Computed values

4H-SiC(0001) passivated with one OH group per surface silicon, band of the torsion of OH bonded to Si (mixed with the motion of the slab's own bonds; 7 modes per cell), lateral cell size 1.0 nm² by PBEsol (remark: an idealized termination; less sure, as it couples to atoms that were held) -> intensity-weighted average harmonic wavenumber 555 1/cm
diamond cubic Si (Fd-3m), interstitial H, charge +1, D3d symmetry, local vibrational mode: the only one, an asymmetric Si-H-Si stretch by r2SCAN (remark: rough, as the stretch pulls hard on its neighbours) -> harmonic frequency ω 2118 1/cm, harmonic wavenumber for a supercell of 64 lattice sites with single-k-point sampling 2154 1/cm, harmonic frequency with the defect's H replaced by D 1507 1/cm